Simulation summary

We ran rev-vdW-DF2//r2SCAN+rVV10 on BCl₃ on a-SiO₂ with 2.1 OSiMe3 and 2.1 OH per nm² (non-dissociative adsorption, θ = 0.69 nm⁻²) (remark: not checked against measurements; distant slab atoms move, so it may depend on the cell's size; one small patch, and a learned potential made the glass; the surface is metastable, as it has a lower form; at best metastable, as a reacted form is lower in r2SCAN+rVV10) and found that its E_slab+ads − E_slab − E_ads,free is -0.56 eV.

When P replacing O (PO) in indium gallium zinc oxide (InGaZnO₄) [P2/m, no. 10] (cations ordered, energetically most favourable configuration at each charge) is calculated with DD-r2SCAN (remark: not checked against measurements), the minimum principal component of the elastic dipole tensor, charge state -1, Fermi level at the valence band maximum (positive for expansion) is 18.9 eV, the intermediate principal double-force moment of the defect (elastic dipole, positive = expansive), charge -1, Fermi level at the top of the valence band is 20.2 eV and the largest principal value of the elastic dipole tensor in charge state -1 with the Fermi level at the VBM (positive for lattice expansion) is 20.7 eV.

When gaseous GaMe2Et⁺ (doublet, cation of: ethyldimethylgallium) is calculated with ωB97X-D3(BJ), the vibrational zero-point energy is 3.676 eV.

When the gas-phase dissociative electron attachment e⁻ + ZnEt → Zn + C2H5⁻ is calculated with ωB97M-V//ωB97X-D3(BJ) (remark: not checked against measurements), the thermochemical threshold at 0 K is 0.66 eV.

When (SH)_Se in free-standing monolayer InSe is calculated with DFT-HSE06 (remark: depends on the cell's size; not checked against measurements), the formation energy when neutral (from α-S, H2 gas and solid Se) is 1.50 eV.

When the reaction C3H9OSi* + H2 → C3H10OSi + H* at a full inhibitor layer of chlorotrimethylsilane (bound by SiMe3Cl + H* → SiC3H9* + HCl; 2.7 per nm²) on amorphous Al2O3 with 7.2 OH per nm² (1.11 nm² cell, gas at 10 Pa) is calculated with transition-state theory on ωB97M-V//r2SCAN+rVV10 (remark: r2SCAN+rVV10 missed its lab check on layers' densities and losses; one patch of a glass that a learned potential made; other bonds change too; the slab has a lower form), the log10(k_−1/s⁻¹) for the reverse step at 250 °C is 6.4, the activation energy from the local Arrhenius slope for gaseous product desorption at 250 °C is 1.25 eV and the log10 k_des (k_des in s⁻¹) for the gaseous product at 250 °C is 6.4.

We ran detailed balance with unit sticking on optB88-vdW//rev-vdW-DF2 on H2O2 adsorbed on Rh(111) (remark: the same calculation in rev-vdW-DF2 missed its lab check on binding energies; some starts fell apart, so it may be short-lived) and found that its log₁₀ of the desorption rate coefficient in s⁻¹ at 200 °C is 8.9, its log₁₀ of the desorption rate coefficient in s⁻¹ at 300 °C is 9.9 and its log₁₀ of the desorption rate coefficient in s⁻¹ at 400 °C is 10.7.

When outward diffusion of O at the stepped Ir(211) surface (the most weakly bound atom of an adsorbed layer of 9.6 O atoms/nm² (7 per cell), with the others left on the surface, from its most stable site up to 2.15 Å deep to that on the surface) is calculated with RPBE on rescaled rev-vdW-DF2 geometries (remark: not checked against measurements; metastable, as a structure with another adatom moved lies lower; the saddle leads to a state with another adatom moved), the energy barrier for the entire pathway, neglecting zero-point vibrational energy is 0.05 eV.